Computed values

With r²SCAN+rVV10, we obtain for orthorhombic Tl2CuCdBr5 (thallium copper cadmium bromide) (space group No. 36) a mean Bader basin volume (Tl) of 29.9 Å³, a mean Bader basin volume (Cu) of 15.6 Å³, a mean Bader basin volume (Cd) of 17.2 Å³ and a mean Bader basin volume (Br) of 33.5 Å³.

Calculations on NaCaPuBr6 (space group P-31c) with r²SCAN+U yield a mean Bader basin volume (Na) of 10.6 Å³, a mean Bader basin volume (Ca) of 13.8 Å³, a mean Bader basin volume (Pu) of 21.5 Å³ and a mean Bader basin volume (Br) of 42.7 Å³.